Computed values

amorphous indium-zinc oxide (1:5 In:Zn), In atom (with a share of the trapped electrons; neighbours O at 2.08, 2.13 and 2.18 Å; nearest metal In at 2.98 Å; 1.76 Å from the defect) at an O vacancy (charge 0; the missing O was bonded to 3 In; nearest metals In at 1.8 Å, In at 1.9 Å, In at 2.3 Å, Zn at 3.1 Å and Zn at 3.2 Å) by r²SCAN (remark: such values missed their lab check, which had only other elements; a learned potential made the glass) -> indium-115 quadrupolar coupling C_Q -214 MHz, quadrupolar asymmetry parameter ηQ 0.88
glassy In₂O₃, In atom (bonded to 4 O; to 5 O without the defect; 2.64 Å from the defect) at an O vacancy (charge +2; the missing O was bonded to 3 In; nearest metals In at 2.2 Å, In at 2.6 Å, In at 2.7 Å, In at 3.4 Å and In at 3.7 Å) by r²SCAN (remark: such values missed their lab check, which had only other elements; a learned potential made the glass; includes a lasting rearrangement of the glass) -> indium-115 quadrupolar coupling C_Q 329 MHz, quadrupolar asymmetry parameter ηQ 0.39